{"compound": "monoclinic CoAl₅", "space_group": "P2/m", "method": "LDA", "density of states within about 0.4 eV of the Fermi energy [states/eV per atom]": 0.415}
{"compound": "Cu", "system": "(110) film, about 11 Å thick, with Ag for the outermost Cu", "method": "PBEsol", "calculated bandgap [eV]": 0.00}
{"compound": "rhombohedral In₂GaAl₂As₅", "space_group": "R3m", "system": "(112̄0) face, slab thickness = 8.3 Å", "method": "PBEsol", "surface energy γ [J/m²]": 0.62}
{"compound": "Ti3CN2", "space_group": "P-3m1", "system": "(10-10) surface, 10.5 Å film", "method": "PBE", "surface energy γ [J/m²]": 2.95}
{"compound": "B2 ScRu", "space_group": "Pm3̄m", "system": "(110) face, slab thickness = 6.8 Å", "method": "PBE", "electron work function [eV]": 4.20}
{"compound": "rutile-type VF₂", "system": "(001) face, slab thickness = 4.9 Å", "method": "PBE", "surface energy γ [J/m²]": 0.99}
{"compound": "ZrNBr", "system": "S substituting for Br in a sheet, 25% S", "method": "PBE", "remark": "doubtful", "electron work function [eV]": 6.01}
{"compound": "rhombohedral Cs₃RbAu₇Sn₂", "space_group": "R3m", "method": "PET-OMat-S (machine-learned potential)", "bulk elastic modulus [GPa]": 32}